DFT results

Sn5Si2C (Cmm2, No. 35)
functional: r2SCAN meta-GGA
lowest Γ-point phonon frequency excluding acoustic modes (imaginary reported as negative): -67.76 cm⁻¹

Sr2TlInBr5Cl (P1, No. 1)
functional: DD-RSH-CAM
calculated smallest direct gap: 5.549 eV

ScHfV2P2 (I4mm, No. 107)
functional: PET-OMAD-S (machine-learned potential)
polycrystalline shear modulus in the Voigt-Reuss-Hill approximation: 75.88 GPa
Hill-averaged Young's modulus: 196.5 GPa
C11: 212.1 GPa
C12: 174.3 GPa
C13: 89.12 GPa
C33: 309.8 GPa

TaNi2Si2 (I4/mmm)
functional: DFT (PBEsol)
basal-plane ρλ: 14.60 10⁻¹⁶ Ω m²
ρλ along the c-axis: 11.10 10⁻¹⁶ Ω m²
Poisson's ratio from the Hill-averaged bulk and shear moduli: 0.330
longitudinal sound velocity vl (polycrystalline): 5.938 km/s
aggregate shear-wave velocity VS: 2.994 km/s
θD from elastic constants: 429.7 K